[r2SCAN+rVV10] a single Mn adatom at a B step (with a triangular microfacet) of Au(111) (remark: the adatom is metastable, as it's lower once it enters or rearranges the surface): distance to the nearest Au atom (at the step's foot) = 2.59 Å, Bader charge (at the step's foot) = 0.98 e, magnitude of its Hirshfeld spin moment (at the step's foot) = 4.65 μB